Computed values

The reaction Ru(cymene)(chd·H)* + H2 → Ru(chd·H)(H2)* + cymene (with further changes of bonds) on amorphous SiO2 with 4.1 OH per nm², functionalized through O-H* + Ru(cymene)(chd) → O-Ru(cymene)(chd·H)*, chd = cyclohexadiene (in-plane cell area 1.45 nm², pressure of the gas 10 Pa) was studied in transition-state theory on rev-vdW-DF2//r2SCAN+rVV10 (remark: not checked against measurements; a lower path may exist; one patch of a glass that a learned potential made; the precursor's own reaction is doubtful; the saddle covers only part of the step; the slab has a lower form; with estimated vibrations), where its Arrhenius Ea of the reaction from the adsorbed state at 250 °C equals 1.30 eV, its log10 of the first-order rate constant for reaction of the adsorbed species, in s⁻¹, at 250 °C equals -0.9 and its base-10 logarithm of the reactive sticking coefficient, 250 °C equals -12.5.
Within transition-state theory on HSE06-D3(BJ)//r2SCAN+rVV10, the reaction O-H* + InCp → O-In* + CpH (InCp = (cyclopentadienyl)indium) on amorphous HfO2 with 6.7 OH/nm² (in-plane cell area 1.19 nm², pressure of the gas 10 Pa) (remark: r2SCAN+rVV10 missed its lab check on sticking probabilities; one patch of a glass that a learned potential made) is found to have an Arrhenius Ea of the reaction from the adsorbed state at 250 °C of 0.81 eV, a log10 of the first-order rate constant for reaction of the adsorbed species, in s⁻¹, at 250 °C of 4.1, a lg(k_rev/s⁻¹), T = 250 °C of 7.6 and a base-10 logarithm of the reactive sticking coefficient, 250 °C of -2.9.